When (CH3)3CNH2* → CH3C(CH2)(CH3)NH2* + H* on Ru(0001) precovered with 11.8 F/nm² (1.02 nm² of surface per periodic cell) is calculated with harmonic transition-state theory on rev-vdW-DF2 (remark: this method missed its lab check on clean surfaces' barriers; the barrier may be too high, as the path starts above the reactants' lowest state; any barrier to entering the layer is left out; may be too fast, as any rise to the separated fragments isn't counted), the log10 γ (reaction probability per gas-phase collision with the surface, no blocking by the layer, 300 °C) is -1.0.

We ran harmonic transition-state theory on RPBE//rev-vdW-DF2 on Ir(CH2CHCH2)(CO)3* → Ir(CH2CHCH2)(CO)2* + CO* on CH2CHCH2-precovered Ir(211) (2.2 CH2CHCH2/nm²) (1.82 nm² of surface per periodic cell) (remark: may be too fast, as any rise to the separated fragments isn't counted) and found that its log10 γ (reaction probability per gas-phase collision with the surface, no blocking by the layer, 300 °C) is -8.1.

We ran harmonic transition-state theory on RPBE//rev-vdW-DF2 on the reaction Al(Me-amd)(CH3)2* → Al(Me-amd)(CH3)* + CH3* on Al/Sc-terminated Al3Sc(111) (Me-amd: N,N'-dimethylacetamidinate) and found that its log10 of the reactive sticking probability at 300 °C is -14.5.

We ran harmonic transition-state theory on RPBE//rev-vdW-DF2 on SiHCl3(ads) → SiCl3(ads) + H(ads) on Mo3Si(110) (Si termination, Si precoverage 8.9 nm⁻²) (1.35 nm² of surface per periodic cell) (remark: may be too fast, as any rise to the separated fragments isn't counted) and found that its log10 of the reactive sticking probability at 300 °C is -14.0.

We ran harmonic transition-state theory on rev-vdW-DF2 on the reaction Mo((CH3)3CN)2(N(CH3)2)2* → Mo((CH3)3CN)2(N(CH3)2)* + N(CH3)2* on Si-terminated tetragonal MoSi2(112) precovered with 4.8 Cl per nm² (1.65 nm² of surface per periodic cell) (remark: this method missed its lab check on clean surfaces' barriers; the surface itself rearranges; the layer rearranges into a higher form than its reference, and a lower one may exist; any barrier to entering the layer is left out; may be too fast, as any rise to the separated fragments isn't counted) and found that its log10 γ (reaction probability per gas-phase collision with the surface, no blocking by the layer, 300 °C) is -8.6.

We ran harmonic transition-state theory on RPBE//rev-vdW-DF2 on the reaction Rh(Me-amd)(CO)2* → Rh(CO)2* + Me-amd* on Rh(111) precovered with 15.9 Zn per nm² (1.57 nm² cell, Me-amd: N,N'-dimethylacetamidinate) (remark: the saddle is mainly another motion than the bond's breaking; may be too fast, as any rise to the separated fragments isn't counted) and found that its log10 of the reactive sticking probability at 300 °C is -13.0.

We ran harmonic transition-state theory on optB88-vdW//rev-vdW-DF2 on the reaction NiCp(NO)* → Ni(Cp)* + NO* on Ni/Si-terminated NiSi(111) precovered with 2.6 N(CH3)2 per nm² (1.16 nm² of surface per periodic cell) (remark: the same calculation in rev-vdW-DF2 missed its lab check on clean surfaces' barriers; the layer rearranges into a higher form than its reference, and a lower one may exist; may be too fast, as any rise to the separated fragments isn't counted) and found that its log10 γ (reaction probability per gas-phase collision with the surface, no blocking by the layer, 300 °C) is 0.0.

When the reaction MoOCl3* → MoOCl2* + Cl* on Mo(110) precovered with 3.6 C2H5 per nm² (1.12 nm² cell) is calculated with harmonic transition-state theory on RPBE//rev-vdW-DF2 (remark: the layer rearranges into a higher form than its reference, and a lower one may exist; may be too fast, as any rise to the separated fragments isn't counted; further bonds break past the saddle), the log10 γ (reaction probability per gas-phase collision with the surface, no blocking by the layer, 300 °C) is 0.0.

When the reaction Al(CH3)2Cl* → Al(CH3)Cl* + CH3* on Al-terminated γ-TiAl(110) precovered with 17.5 Al per nm² (1.37 nm² cell) is calculated with harmonic transition-state theory on RPBE//rev-vdW-DF2 (remark: the barrier may be too high, as the path starts above the reactants' lowest state; may be too fast, as any rise to the separated fragments isn't counted), the log10 of the reactive sticking probability at 300 °C is -7.9.

When the reaction Co(iPr-dad)2* → Co(CH3CH(CH3)NCHCNCH(CH3)CH3)(iPr-dad)* + H* on Co/Si-terminated CoSi(100) precovered with 3.8 I per nm² (1.56 nm² cell, iPr-dad: 1,4-diisopropyl-1,4-diazabutadiene) is calculated with harmonic transition-state theory on rev-vdW-DF2 (remark: this method missed its lab check on clean surfaces' barriers; the search may have missed a lower arrangement of the layer; any barrier to entering the layer is left out; may be too fast, as any rise to the separated fragments isn't counted), the log10 γ (reaction probability per gas-phase collision with the surface, no blocking by the layer, 300 °C) is 0.0.

When the reaction Co(CO)3(NO)* → Co(CO)2(NO)* + CO* on Si-terminated CoSi2(111) precovered with 3.6 CO per nm² (1.12 nm² cell) is calculated with harmonic transition-state theory on optB88-vdW//rev-vdW-DF2 (remark: the same calculation in rev-vdW-DF2 missed its lab check on clean surfaces' barriers; any barrier to entering the layer is left out; may be too fast, as any rise to the separated fragments isn't counted), the log10 γ (reaction probability per gas-phase collision with the surface, no blocking by the layer, 300 °C) is -4.2.

We ran harmonic transition-state theory on optB88-vdW//rev-vdW-DF2 on the reaction Ru(acac)2(CO)2* → Ru(acac)2(CO)* + CO* on Al-terminated RuAl(100) precovered with 14.9 Al per nm² (1.61 nm² cell, acac: acetylacetonate) (remark: the same calculation in rev-vdW-DF2 missed its lab check on clean surfaces' barriers; the layer is metastable; may be too fast, as any rise to the separated fragments isn't counted) and found that its log10 of the reactive sticking probability at 300 °C is -0.1.

When SiCl4* → SiCl3* + Cl* on the Si-terminated TaSi2(10-12) surface with 6.5 CH3/nm² preadsorbed (1.53 nm² of surface per periodic cell) is calculated with harmonic transition-state theory on RPBE//rev-vdW-DF2 (remark: the surface itself rearranges; the barrier may be too low, as DFT didn't follow the whole path; may be too fast, as any rise to the separated fragments isn't counted), the log10 γ (reaction probability per gas-phase collision with the surface, no blocking by the layer, 300 °C) is -15.9.

When the elementary step WOCl4* → WCl4* + O* on tetragonal WSi2(112) (Si termination) with CH3 pre-adsorbed at 4.8 per nm² (1.24 nm² of surface per periodic cell) is calculated with harmonic transition-state theory on rev-vdW-DF2 (remark: this method missed its lab check on clean surfaces' barriers; may be too fast, as any rise to the separated fragments isn't counted), the log10 γ (reaction probability per gas-phase collision with the surface, no blocking by the layer, 300 °C) is -10.9.

We ran harmonic transition-state theory on RPBE//rev-vdW-DF2 on the reaction SiH2I2* → SiH2I* + I* on Si-terminated MnP-type RhSi(011) (axes b < a < c) precovered with 10.1 F per nm² (1.58 nm² cell) (remark: the layer has a lower arrangement that the search missed; the barrier may be too high, as the path starts above the reactants' lowest state; the surface itself rearranges; counts from the reactant's rearranged layer; the top may be too high, as its layer is in a higher form than the reactant's; may include a further rebuilding of the surface) and found that its log10 γ (reaction probability per gas-phase collision with the surface, no blocking by the layer, 300 °C) is -41.0.

We ran harmonic transition-state theory on rev-vdW-DF2 on the reaction TiCpCl3* → Ti(cyclo[CCHCHCHCH])Cl3* + H* on Al-terminated Al3Ti(110) precovered with 8.6 Cl per nm² (1.4 nm² of surface per periodic cell) (remark: this method missed its lab check on clean surfaces' barriers; the surface itself rearranges; the layer rearranges into a higher form than its reference, and a lower one may exist; may include a further rebuilding of the surface; the layer is metastable; may be too fast, as any rise to the separated fragments isn't counted) and found that its log10 γ (reaction probability per gas-phase collision with the surface, no blocking by the layer, 300 °C) is -17.7.

When the reaction Ni(CH2CHCH2)(Cp)* → Ni(Cp)* + CH2CHCH2* on Al/Ni-terminated NiAl(110) precovered with 12.8 Al per nm² (0.94 nm² of surface per periodic cell) is calculated with harmonic transition-state theory on RPBE//rev-vdW-DF2 (remark: the barrier may be far too high, as the path may not begin at the reactant's lowest pose; the surface itself rearranges; may be too fast, as any rise to the separated fragments isn't counted), the log10 of the reactive sticking probability at 300 °C is -10.6.